1. SrNi2Zn2 (No. 70): r²SCAN formation energy -0.14 eV per atom
2. Ba3Ti2VO9 (No. 12): r2SCAN+U electrons per atom (filled shells, Ba 5p) 5.9, band centre from the valence band top (filled shells, Ba 5p) -10.89 eV, electrons per atom (filled shells, Ti 3d) 2.0, band centre from the valence band top (filled shells, Ti 3d) -3.81 eV, electrons per atom (filled shells, V 3d) 3.0, band centre from the valence band top (filled shells, V 3d) -3.28 eV
3. NaCuPuS3 (No. 63): r²SCAN mean Bader charge (Na) 0.89 e, mean Bader charge (Cu) 0.46 e, mean Bader charge (Pu) 1.90 e, mean Bader charge (S) -1.08 e
4. ScTiN (No. 62): r²SCAN mean Bader basin volume (Sc) 11.8 Å³, mean Bader basin volume (Ti) 17.8 Å³, mean Bader basin volume (N) 13.2 Å³
5. NdNiB5O10 (No. 14): r2SCAN+U (remark: 4f levels left out) calculated least direct gap 4.07 eV
6. Ag7In2Ga2 (No. 12): r²SCAN formation energy 0.02 eV per atom
7. Ag2NiInF7 (Imma): r2SCAN+U elastic constant (C44) 23.1 GPa, elastic constant (C55) 22.4 GPa, elastic constant (C66) 16.9 GPa
8. Ca2InSbAs (P21/m): r2SCAN+rVV10 volume 27.2 Å³ per atom
9. SrCaTiO4 (No. 107): r²SCAN gap slope with pressure 12.3 meV/GPa, calculated gap slope with log volume -1.81 eV, hydrostatic bulk modulus 147 GPa
10. CaNiCoF6 (No. 102): r2SCAN+U shifted to the HSE06 gap onset of direct absorption at 1 per μm 6.37 eV, calculated onset above band gap 1.10 eV, onset of direct absorption at 10 per μm 6.46 eV, direct absorption at 589 nm 0.00 per μm, efficiency of an ideal solar cell 0.5 μm thick by direct absorption 0.0 %
11. ZrZn5 (No. 191): r²SCAN mean Bader basin volume (Zr) 17.0 Å³, mean Bader basin volume (Zn) 15.0 Å³
12. BaRhIrSb2 (I-4m2): r2SCAN+rVV10 electrons per atom (filled shells, Sb 5s) 1.7, band centre from the Fermi level (filled shells, Sb 5s) -10.17 eV, electrons per atom (filled shells, Sb 5p) 3.7, band centre from the Fermi level (filled shells, Sb 5p) -3.88 eV
13. MgIrGe (P4/nmm): r²SCAN interband ε2 (3 eV) 9.9, interband ε2 (5 eV) 8.5
14. Ba5Nb2O9(O2) (No. 15): r²SCAN electron effective mass 2.20 electron masses
15. Ba2IrPdGe (No. 129): r²SCAN states at the Fermi level 0.31 per eV per atom
16. RbNp2SbS8 (No. 8): r2SCAN+rVV10 effective density of valence states at 300 K 2.6e+19 per cm³, distance to the next valence band of its spin 0.52 eV, distance to the valence top of the other spin 0.91 eV